Q: What does LDA give for baddeleyite-type (P21/c) Hf0.5Zr0.5O2 with Sr substituting 3.12% of the cations, dopant-compensating vacancies on 1.56% of the O sites and additional uncompensated vacancies on 3.12% of the O sites (cell and ions relaxed to zero stress, single Zr16Hf15SrO61 SQS cell) (remark: not checked against measurements)?
A: The minimum pseudocubic lattice parameter is 5.065 Å, the intermediate-length cell edge in the pseudocubic setting is 5.172 Å and the largest of the three pseudocubic cell lengths is 5.215 Å.